Crystal; Symmetry; Case; Functional; Result
SrBi2O4; C2/m, #12; vacancy-mediated Sr self-diffusion, ion charge: 2, path: the easiest; HSE06 on a learned potential's paths; migration energy barrier 0.73 eV
TiC; Fm-3m; F migration by the interstitial mechanism, rock-salt; r2SCAN; energy barrier for three-dimensional migration 4.70 eV
SiC; F-43m; Cr migration by the interstitial mechanism, 3C, charge +1, unpaired electrons: 5; HSE06; energy barrier for three-dimensional migration 2.90 eV
AlAs; -; P_i migration, -1 charge state; RPA+ on HSE06's orbitals; migration barrier in all three dimensions 1.00 eV